Simulation summary

B2S2O9 (space group C2), sheet, 3 layers by r2SCAN+D3(BJ) => cleavage energy 0.22 J/m²
VSb3Se8 (space group R-3m), sheet, 2 layers by rVV10 => cleavage energy 0.40 J/m²
MgBrAt (space group C2/m), 2D sheet, 1 monolayer by LDA => cleavage energy 0.14 J/m²
Sb2Te3 (space group P-3m1), 2D sheet, 3-layer by rVV10 => cleavage energy 0.38 J/m²
KPb2C2O6F (space group P63/mmc), sheet, 2 layers by r2SCAN+rVV10 => cleavage energy 0.66 J/m²
SnGeS2Se2 (space group P21/m), sheet, 4 layers by r2SCAN+rVV10 => cleavage energy 0.31 J/m²
CuBi (space group Pmma), 2D sheet, 2-layer by LDA => cleavage energy 0.31 J/m²
ThOHCl (space group R-3m), sheet, 2 layers by rVV10 => cleavage energy 0.29 J/m²